First-principles data

individual Re atom on the (111) surface of Au; r2SCAN+rVV10; ΔEex (exchange with a surface atom): -1.505 eV
adsorbed Mo monomer on a pseudomorphic Zn double layer on Cu(100); r2SCAN+rVV10 (remark: a lower site may have been missed; the adatom is metastable, as it's lower once it enters or rearranges the surface; the adatom is partly embedded, or the surface buckles under it; probably depends on the cell's size; functionals disagree on its spin; the added element's arrangement is assumed); ΔEex (exchange with a surface atom): -1.978 eV
individual Ti atom on the (110) surface of Ag; r2SCAN+rVV10 (remark: the adatom is metastable, as it's lower once it enters or rearranges the surface); ΔEex (exchange with a surface atom): -0.334 eV